| Compound | Case | Method | Remark | Transition level above valence band of Si (+1/0) [eV] |
|---|---|---|---|---|
| a Si dangling bond (backed by two O and one Si) with added S near the interface of SiO2 on Si(001) (model 2) | 0.9 Å into the amorphous SiO2 from interface 1 | HSE06 hybrid DFT | one site in one model; one charge is only metastable; a lower structure may be missing; the passivant also bonds to other atoms; includes a wider rearrangement of the stack; its rebonding leaves an atom further out short of a bond; this method missed its lab check | -1.54 |